First-principles data

| compound | symmetry | system | theory | remark | top optical phonon [cm⁻¹] |
|---|---|---|---|---|---|
| GaY₂N₃ (gallium yttrium nitride) | P3m1 | - | MACE-MPA-0 (machine-learned potential) | without LO-TO splitting | 598 |
| LaBiAl₂O₆ (lanthanum bismuth aluminum oxide) | R32 | - | MACE-MPA-0 (machine-learned potential) | without LO-TO splitting | 706 |
| SnGe₂SeTe₂ | P3m1 | - | MACE-MPA-0 (machine-learned potential) | without LO-TO splitting | 183 |
| chalcopyrite AgAlS₂ | - | - | PBE | without LO-TO splitting | 420 |
| Y₂ScInN₄ (yttrium scandium indium nitride) | R3̄m | - | r2SCAN | without LO-TO splitting | 598 |
| YTe (yttrium telluride) | Fm3̄m | at the lattice parameters of LaTe | LAK | without LO-TO splitting | 97 |
| ferruccite (NaBF₄) | - | - | PBEsol | without LO-TO splitting | 1085 |
| intermetallic Fe₄CoPtNi₂ | P4/mmm | - | EAM (force field) | without LO-TO splitting | 294 |
| intermetallic GaAl₂ | P3̄m1 | - | SevenNet-l3i5 (machine-learned potential) | doubtful: it relaxed to a cell whose proportions differ from the given one's by over 8%; without LO-TO splitting | 221 |
| intermetallic ThDy | Pm3̄m | - | PBEsol | not the ground state; without LO-TO splitting | 103 |
| HgZnSTe | R3m | 8 GPa | r2SCAN | without LO-TO splitting | 346 |
| NiAuIn | P3m1 | - | SevenNet-0 (machine-learned potential) | without LO-TO splitting | 150 |
| GaAl₂As₃ (gallium aluminum arsenide) | Imm2 | - | r2SCAN | without LO-TO splitting | 361 |
| PbSn2Se3 | P-3m1 | -3% uniaxial strain along [0001] | PBEsol | without LO-TO splitting | 157 |
| TaZrSi₂ (tantalum zirconium silicide) | R3̄m | (0001) biaxial strain, ε = +1% | PBEsol | without LO-TO splitting | 371 |
| inverse perovskite Sc₃InN | - | (001) biaxial strain, ε = -1.5% | PET-MAD-S 1.6 (machine-learned potential) | without LO-TO splitting | 489 |